Task: estimate the ωB97M-V//ωB97X-D3(BJ) result for gaseous VCl3(NEt2)⁻ (anion of: trichloro(diethylamido)vanadium).
Answer: spin multiplicity of the lowest electronic state 3

Q: What does ωB97M-V//ωB97X-D3(BJ) give for gaseous Cr(CO)5(OH2)⁺ (cation of: aquapentacarbonylchromium)?
A: The spin multiplicity of the lowest electronic state is 2.

Q: What does ωB97M-V//ωB97X-D3(BJ) give for gaseous Ir(OH)4F2?
A: The spin multiplicity M of the ground electronic state is 4.

Q: What does ωB97M-V//ωB97X-D3(BJ) give for gaseous MoH2(cyclo[C(CHCH3)CHCHCHCH])(EtCp)?
A: The spin multiplicity M of the ground electronic state is 2.